Crystal	Space group	System	Theory	Remark	Result
borophosphosilicate glass (Si28B6P4O75, B:P:Si = 3:2:14)	-	one Cl2 molecule, at one cell's bottleneck, in a ring of 8 Si, 1 B, 2 P and 11 O atoms, centred 1.82 Å from the nearest atom of the undisturbed glass, closest contact Cl to O 2.68 Å	transition-state theory on r2SCAN+rVV10	not checked against measurements; the glass is a bond-switching model; uncertain by an order of magnitude or more; a real film may be far more permeable	log10 P at 200 °C for that cell (dilute-gas permeability P in mol/(m·s·Pa)) -27.2; log10 P at 400 °C for that cell (dilute-gas permeability P in mol/(m·s·Pa)) -23.7; log10 P at 900 °C for that cell (dilute-gas permeability P in mol/(m·s·Pa)) -20.1
O vacancy with 2 added H atoms near the amorphous ZrO2/amorphous Al2O3 interface	-	0.1 Å into the a-Al2O3 from interface 1	TASK	one site in one model; one charge is only metastable; the glass itself may hold the carrier; the passivant doesn't stay bonded at the defect; includes a wider rearrangement of the stack; the same calculation in HSE06 missed its lab check	defect level (+4/+3) above E_V of a-ZrO2 5.48 eV
the reaction Al(N(CH3)2)Cl2* → AlCl2* + N(CH3)2* on Al/Cu-terminated θ-CuAl2(101)	-	-	RPBE//rev-vdW-DF2	this method puts whole depositions too far uphill	reaction energy relative to isolated adsorbed species, without coadsorbate interactions 0.35 eV
zinc blende CdS	No. 216	Br_{S} center, growth conditions chosen to minimise the dopant's formation energy, chemical potentials of -1.6 eV (Br) and -1.61 eV (S) referenced to the elements	r2SCAN with HSE06 band edges + a hydrogenic model with r2SCAN's band mass	not checked against measurements	defect formation energy of the 0 charge state for E_F at the valence band edge 0.58 eV